Calculated properties

According to GGA-PBEsol, arsenic substituting for silicon (site 2 of 7) in ordered PtGe0.125Si0.875 (Pm) (7.14% As) has an electronic DOS in a window of about ±0.4 eV centered on the Fermi energy of 0.263 states/eV per atom.
According to GGA-PBE, a neutral boron monovacancy (9-fold site) in TiFeB2 (Pmn2_1) (32-atom cell) (remark: not the ground state) has an electronic DOS in a window of about ±0.4 eV centered on the Fermi energy of 0.590 states/eV per atom, a spin polarization P close to the Fermi level of -1.83 %, a net spin magnetic moment per cell of 9.053 μ_B and a largest single-site spin moment (m_max) of 1.333 μ_B.
At the GGA-PBEsol level, a neutral germanium-on-tin antisite (next to 4 Ge) in ordered Sn0.25Ge0.625Si0.125 (R3m) (32-atom cell) shows an electronic DOS in a window of about ±0.4 eV centered on the Fermi energy of 0.089 states/eV per atom.
According to rev-vdW-DF2, TiPd2Te4Se2 (P3m1) has an electronic DOS in a window of about ±0.4 eV centered on the Fermi energy of 0.489 states/eV per atom.